Simulation summary

1. FePt2 in P63/mmc: DFT-r2SCAN enthalpy of formation -0.24 eV atom⁻¹